compound  space group  functional  theoretical smallest direct gap [eV]
ScAsO4  I-4  GGA-PBE  4.633